First-principles data

formula & space group & case & method & result \\
\hline
monoclinic Pb₃Ge₅Se₂Te₆ & No. 8 & uniaxial strain ε = -1% along [100] & r²SCAN & longest distance from Ge to its first shell of neighbours 3.442 Å \\
orthorhombic TiPtGe₂ & No. 26 & - & GGA-PBEsol & longest distance from Ge to its first shell of neighbours 2.875 Å \\
monoclinic GeSe₃ & No. 11 & -0.8% equibiaxial strain in (001) & r2SCAN+rVV10 & longest distance from Ge to its first shell of neighbours 3.005 Å \\
monoclinic Sn₃Ge₇Si₂ & No. 8 & -2% equibiaxial strain in (010) & r²SCAN & longest distance from Ge to its first shell of neighbours 2.622 Å; strain normal to the (010) plane 1.048 % \\
orthorhombic Zr₂Ti₄GeAs₂ & No. 38 & +1% equibiaxial strain in (001) & r²SCAN & longest distance from Ge to its first shell of neighbours 3.041 Å; strain normal to the (001) plane -0.810 % \\
orthorhombic IrGe & No. 62 & at 12 GPa & r²SCAN & longest distance from Ge to its first shell of neighbours 2.542 Å; change in volume -5.910 % \\
monoclinic PtPd₂NiGe₄ & No. 6 & uniaxial strain ε = +4.5% along [001] & r²SCAN & longest distance from Ge to its first shell of neighbours 2.860 Å; mean transverse strain -1.445 % \\
α-PbO2-type germanium dioxide & No. 60 & -2% equibiaxial strain in (010) & HSE & longest distance from Ge to its first shell of neighbours 1.940 Å; strain normal to the (010) plane 1.682 % \\
orthorhombic Sn₂Si₄C₅Ge & No. 25 & at 15 GPa & r²SCAN & longest distance from Ge to its first shell of neighbours 2.397 Å; change in volume -8.255 % \\
Zr2Nb2Ge3 & C2/m & +0.75% biaxial strain in the (001) plane & r²SCAN & longest distance from Ge to its first shell of neighbours 2.996 Å; strain normal to the (001) plane -0.465 % \\
wurtzite-stannite Cu₂HgGeS₄ & - & +1.5% equibiaxial strain in (010) & HSE & longest distance from Ge to its first shell of neighbours 2.249 Å; strain normal to the (010) plane -1.288 % \\
orthorhombic Si₅Ge₄Sn & No. 44 & at 6 GPa & HSE & longest distance from Ge to its first shell of neighbours 2.527 Å; change in volume -6.245 % \\